Compound; Space group; System; Functional; Remark; ΔEf [eV/atom]
trigonal Ga4NP3; P3m1; -; r2SCAN+rVV10; -; -0.36
monoclinic Cu3AsS2Se2; C2; -; DFT-LDA; doubtful: it includes the strain energy of another functional's geometry; -0.21
VMo; Pm-3m; 1 + 1 superlattice; HSE06 hybrid DFT; -; -0.15
MgNi2AuN; P4/mmm; -; DFT-LDA; doubtful: it includes the strain energy of another functional's geometry; -0.35
rhombohedral Al4PBiSb2; R3m; -; DFT (PBEsol); -; -0.11
cubic SrCu4Ag; F-43m; -; revTPSS; -; 0.04
rhombohedral AuAlS2; R-3m; -; PET-OMAD-S (machine-learned potential); -; -0.74
tetragonal Zr3HfCN3; I4mm; -; MACE-MPA-0 (machine-learned potential); -; -1.60
Cs2ZrBr3Cl3; P1; -; r2SCAN+rVV10; -; -2.26
hexagonal Ta2PtAl3; P63/mmc; -; rev-vdW-DF2; -; -0.61
monoclinic Cu2CoSiS4; Pc; -; r2SCAN+rVV10; not the ground state; -0.63
cubic TiRhIrIn; F-43m; -; PET-OMAD-S (machine-learned potential); -; -0.58